Computed values

At the HISS level, oxygen-site selenium (Se_O) in monoclinic ZrO2 (O site with Zr coordination number 4 and average bond distance 2.21 Å, supercell moment 0 μB for charge +4, 1 μB for charge +3, metastable atomic arrangement for charge +3) (remark: it has rearranged away from the named sites; one charge is never the lowest (negative U); such values missed their lab check) shows a structural relaxation energy of the q = +4 state from the atomic positions of the q = +3 state of 2.39 eV, a Huang–Rhys factor in charge state +4, starting from the geometry of charge state +3 of 51, a ħω_eff, charge state q = +4, along the +4/+3 configuration coordinate of 44 meV, a structural relaxation energy of the q = +3 state from the atomic positions of the q = +4 state of 2.00 eV, a Huang–Rhys factor in charge state +3, starting from the geometry of charge state +4 of 62 and a ħω_eff, charge state q = +3, along the +4/+3 configuration coordinate of 29 meV.
At the rev-vdW-DF2 level, SiH3SiH2SiH2 on Si-terminated NbSi2(10-12) with 3.9 preadsorbed N(CH3)2 per nm² (A = 1.53 nm²) (remark: the layer rearranges into a higher form than its reference, and a lower one may exist; an adsorbate has partly split; an adsorbed state may be short-lived) shows a nearest-neighbour distance from adsorbate Si to surface Si of 2.35 Å, a d_min(Si–Nb), adsorbate Si to surface Nb of 2.66 Å, a d_min(H–Nb), adsorbate H to surface Nb of 1.88 Å, a r_max(Si–H), adsorbate-internal bonds of 1.74 Å and a longest Si-Si bond length in the adsorbate of 2.82 Å.